Simulation summary

Compound & System & Method & Remark & Initial-state chemical shift of the O 1s binding energy from its mean in the defect-free film [eV] & Initial-state O 1s core-level binding energy shift relative to the same atom in the defect-free structure [eV] \\
\hline
a-InGaZnO (In:Ga:Zn = 2:1:3) & O atom (bonded to 3 In and 1 Zn; 2.71 Å from the defect) at an O vacancy (charge +2; the missing O was bonded to 2 In and 2 Zn; nearest metals Zn at 1.8 Å, In at 2.6 Å, Zn at 2.6 Å, In at 2.7 Å and In at 3.4 Å) & DFT (r2SCAN) & not checked against measurements; a learned potential made the glass; includes a lasting rearrangement of the glass; without the cell's charged background, about 0.2 eV higher per unit of positive charge; with the core hole its sign may differ & -0.26 & -0.48 \\
a-In-Zn-O (cation ratio In:Zn = 1:5) & O atom (of a hydroxyl; neighbours Zn at 2.04 Å (which has 4 O), Zn at 2.06 Å (4 O), Zn at 2.09 Å (4 O); H at 0.977 Å; 0.98 Å from the defect) at interstitial H (charge -1; as a hydroxyl; nearest metals Zn at 2.4 Å, Zn at 2.4 Å, Zn at 2.5 Å, Zn at 2.6 Å and Zn at 2.6 Å) & DFT (r2SCAN) & not checked against measurements; a learned potential made the glass; it may ionize in a larger cell; metals trap two of the electrons, and in HSE06 such forms are almost never as stable as charge +1; includes a lasting rearrangement of the glass; without the cell's charged background, about 0.2 eV higher per unit of positive charge; with the core hole its sign may differ & 1.11 & 1.41 \\
a-InGaZnO (In:Ga:Zn = 1:2:1) & O atom (bonded to 1 In, 1 Ga and 1 Zn; 2.28 Å from the defect) at an O vacancy with one H 3.9 Å away (charge -1; as H on metal; the missing O was bonded to 2 Ga and 1 Zn; the metals nearest to the vacant site are Ga at 1.3 Å, Ga at 2.1 Å, In at 2.1 Å, Ga at 3.3 Å and Ga at 3.4 Å) & DFT (r2SCAN) & not checked against measurements; a learned potential made the glass; metals trap two of the electrons, and in HSE06 such forms are almost never as stable as charge +1; without the cell's charged background, about 0.2 eV higher per unit of positive charge; with the core hole its sign may differ & -0.30 & -0.37 \\
a-InGaZnO (In:Ga:Zn = 3:2:1) & O atom (bonded to 4 In; 3.17 Å from the defect) at interstitial H (charge -1; as H on metal; nearest metals In at 1.8 Å, In at 2.2 Å, Ga at 3.0 Å, Zn at 3.6 Å and In at 3.7 Å) & DFT (r2SCAN) & not checked against measurements; a learned potential made the glass; usually not the lowest form at this charge; includes a lasting rearrangement of the glass; without the cell's charged background, about 0.2 eV higher per unit of positive charge; with the core hole its sign may differ & 0.29 & 0.01 \\
amorphous In-Ga oxide (In:Ga = 1:2) & O atom (bonded to 1 In and 2 Ga; 3.21 Å from the defect) at interstitial H (charge +1; as a hydroxyl; nearest metals Ga at 2.5 Å, In at 2.6 Å, Ga at 2.6 Å, In at 2.7 Å and In at 2.9 Å) & DFT (r2SCAN) & not checked against measurements; a learned potential made the glass; without the cell's charged background, about 0.2 eV higher per unit of positive charge; with the core hole its sign may differ & 0.61 & 0.03 \\
a-Ga-Zn-O (cation ratio Ga:Zn = 2:1) & O atom (bonded to 2 Ga and 1 Zn; 2.60 Å from the defect) at an O vacancy holding one H (charge -1; as H on metal; the missing O was bonded to 3 Ga; nearest metals Ga at 1.2 Å, Ga at 1.8 Å, Ga at 2.8 Å, Ga at 2.9 Å and Zn at 3.5 Å) & DFT (r2SCAN) & not checked against measurements; a learned potential made the glass; metals trap two of the electrons; without the cell's charged background, about 0.2 eV higher per unit of positive charge; with the core hole its sign may differ & 0.16 & 0.18 \\
Ga2O3 with an amorphous structure & O atom (bonded to 3 Ga; 2.64 Å from the defect) at an O vacancy with one H 3.0 Å away (charge -1; as H on metal; the missing O was bonded to 3 Ga; the metals nearest to the vacant site are Ga at 1.5 Å, Ga at 1.8 Å, Ga at 2.3 Å, Ga at 3.2 Å and Ga at 3.5 Å) & DFT (r2SCAN) & not checked against measurements; a learned potential made the glass; metals trap two of the electrons; without the cell's charged background, about 0.2 eV higher per unit of positive charge; with the core hole its sign may differ & 0.36 & 0.57 \\
a-InGaZnO (In:Ga:Zn = 1:3:6) & O atom (bonded to 4 Zn; 3.30 Å from the defect) at interstitial H (charge -1; as a hydroxyl; nearest metals Zn at 2.6 Å, Zn at 2.6 Å, Zn at 2.6 Å, Ga at 2.7 Å and Zn at 2.7 Å) & DFT (r2SCAN) & not checked against measurements; a learned potential made the glass; metals trap two of the electrons, and in HSE06 such forms are almost never as stable as charge +1; includes a lasting rearrangement of the glass; without the cell's charged background, about 0.2 eV higher per unit of positive charge; with the core hole its sign may differ & -0.38 & -0.65 \\
a-InGaZnO (In:Ga:Zn = 4:1:1) & O atom (bonded to 2 In and 1 Zn; to 3 In and 1 Zn without the defect; 3.88 Å from the defect) at interstitial H (charge -1; as a hydroxyl; nearest metals Zn at 2.4 Å, In at 2.6 Å, In at 2.7 Å, In at 3.0 Å and In at 3.3 Å) & DFT (r2SCAN) & not checked against measurements; a learned potential made the glass; metals trap two of the electrons, and in HSE06 such forms are almost never as stable as charge +1; includes a lasting rearrangement of the glass; without the cell's charged background, about 0.2 eV higher per unit of positive charge; with the core hole its sign may differ & -0.37 & -0.09 \\
a-InGaZnO (In:Ga:Zn = 1:1:2) & O atom (neighbours Ga at 1.86 Å (which has 4 O), Zn at 1.91 Å (4 O), In at 2.03 Å (5 O); 2.88 Å from the defect) at an O vacancy holding one H (charge -1; as H on metal; the missing O was bonded to 1 In, 1 Ga and 2 Zn; nearest metals In at 1.6 Å, Ga at 1.6 Å, Zn at 2.5 Å, Ga at 2.9 Å and Zn at 2.9 Å) & DFT (r2SCAN) & not checked against measurements; a learned potential made the glass; metals trap two of the electrons, and in HSE06 such forms are almost never as stable as charge +1; without the cell's charged background, about 0.2 eV higher per unit of positive charge; with the core hole its sign may differ & -0.43 & -0.60 \\
amorphous In-Ga-Zn oxide (In:Ga:Zn = 2:3:1) & O atom (bonded to 1 In, 1 Ga and 1 Zn; 3.43 Å from the defect) at an O vacancy (charge +2; the missing O was bonded to 1 In and 2 Ga; nearest metals Ga at 2.4 Å, In at 2.5 Å, Ga at 3.4 Å, In at 3.4 Å and Ga at 3.4 Å) & DFT (r2SCAN) & not checked against measurements; a learned potential made the glass; includes a lasting rearrangement of the glass; without the cell's charged background, about 0.2 eV higher per unit of positive charge; with the core hole its sign may differ & -0.08 & 0.01 \\
a-InGaZnO (In:Ga:Zn = 2:1:2) & O atom (bonded to 2 Ga and 1 Zn; 2.91 Å from the defect) at an O vacancy with one H 3.5 Å away (charge -1; as H on metal; the missing O was bonded to 1 In, 1 Ga and 1 Zn; the metals nearest to the vacant site are Zn at 1.7 Å, In at 1.9 Å, In at 2.4 Å, Zn at 3.3 Å and In at 3.4 Å) & DFT (r2SCAN) & not checked against measurements; a learned potential made the glass; it may ionize in a larger cell; metals trap two of the electrons, and in HSE06 such forms are almost never as stable as charge +1; without the cell's charged background, about 0.2 eV higher per unit of positive charge; with the core hole its sign may differ & 0.30 & -0.10 \\
a-In-Ga-O (cation ratio In:Ga = 1:5) & O atom (bonded to 2 In and 2 Ga; 3.48 Å from the defect) at interstitial H (charge -1; as a hydroxyl; nearest metals Ga at 2.2 Å, Ga at 2.3 Å, Ga at 2.3 Å, Ga at 2.6 Å and Ga at 2.7 Å) & DFT (r2SCAN) & not checked against measurements; a learned potential made the glass; metals trap two of the electrons, and in HSE06 such forms are almost never as stable as charge +1; includes a lasting rearrangement of the glass; without the cell's charged background, about 0.2 eV higher per unit of positive charge; with the core hole its sign may differ & 0.33 & 0.52 \\
a-InGaZnO (In:Ga:Zn = 1:1:4) & O atom (bonded to 1 In, 1 Ga and 1 Zn; 3.24 Å from the defect) at interstitial H (charge -1; as H on metal; nearest metals Zn at 1.6 Å, Zn at 1.8 Å, Zn at 2.7 Å, Zn at 3.0 Å and Ga at 3.1 Å) & DFT (r2SCAN) & not checked against measurements; a learned potential made the glass; usually not the lowest form at this charge; without the cell's charged background, about 0.2 eV higher per unit of positive charge; with the core hole its sign may differ & -0.03 & 0.05 \\
a-InGaZnO (In:Ga:Zn = 1:3:2) & O atom (bonded to 1 In, 1 Ga and 2 Zn; 3.50 Å from the defect) at an O vacancy with one H 3.9 Å away (charge -1; as H on metal; the missing O was bonded to 1 Ga and 3 Zn; the metals nearest to the vacant site are Ga at 1.6 Å, Zn at 1.6 Å, Ga at 2.0 Å, Ga at 3.2 Å and Ga at 3.3 Å) & DFT (r2SCAN) & not checked against measurements; a learned potential made the glass; it may ionize in a larger cell; metals trap two of the electrons, and in HSE06 such forms are almost never as stable as charge +1; without the cell's charged background, about 0.2 eV higher per unit of positive charge; with the core hole its sign may differ & -0.19 & -0.11 \\
a-InGaZnO (In:Ga:Zn = 1:4:1) & O atom (bonded to 2 Ga and 1 Zn; 3.35 Å from the defect) at an O vacancy (charge 0; the missing O was bonded to 1 In, 2 Ga and 1 Zn; nearest metals Ga at 1.5 Å, Zn at 1.7 Å, Ga at 2.3 Å, In at 2.3 Å and Ga at 3.5 Å) & DFT (r2SCAN) & not checked against measurements; a learned potential made the glass; with the core hole its sign may differ & -0.54 & -0.02 \\